First-principles data

α-quartz SiO2(10-10) surface with 7.6 vicinal Si-OH groups per nm², etch step (*O)2SiF2 + HF(g) + HF(g) → (*O)SiF3 + *OH + HF(g) (HF breaking the Si-O back bond, with a second HF as the proton's relay; once the site has reacted with 1 HF), lateral cell size: 1.31 nm² / HSE06-D3(BJ)//r²SCAN+rVV10 (remark: not checked against measurements; a better way to the gas may need less) / desorption energy of the gaseous product 0.23 eV